Computed values

Crystal	Symmetry	Case	Functional	Remark	Result
TaNb4Se2S2	C2/m	-	DFT-LDA	-	surface energy of the most stable facet and termination 0.68 J m⁻²; work function Φ for the most stable facet and termination 5.28 eV
Ca4AuZr3V8O32	Cm	-	r2SCAN meta-GGA	-	bulk modulus 120 GPa
ordered TbTe0.25Se0.75	P6_3/mmc	-	r2SCAN+rVV10	-	average volume per atom 24.9 Å3/atom
Pd6Ag5Sb	Pmmm	-	r2SCAN meta-GGA	-	ΔE_f -0.19 eV per atom
Bi2SnS4	R-3m	point defect Sb_{Sn}	a hydrogen-like model (on r2SCAN+rVV10's band mass)	a hydrogen-like estimate	E_C − E_D (HSE06) 0.00 eV; ionisation energy of the defect's deepest level with respect to the nearer band edge (HSE06) 0.00 eV
ordered Ga0.5Al0.5P	P-4m2	(100) surface	r2SCAN+rVV10	-	electron affinity χ from a semilocal functional 3.92 eV; E_vac − E_VBM (semilocal DFT) 5.74 eV
thortveitite-type Ca2As2O7	C2/m	-	HSE06 hybrid DFT	-	calculated E_g (direct) 5.76 eV; calculated band gap with SOC 5.76 eV; calculated density 3.56 g/cm3; signed distance to the hull of all other phases (positive above) -17 meV atom⁻¹
Sr4Ta2O9	P-3c1	point defect H_{i}	r2SCAN meta-GGA	-	binding energy for single-H insertion -1.94 eV; relaxation volume of one H interstitial 5.3 Å^3; change in total magnetic moment of the cell on adding one H atom 1 μB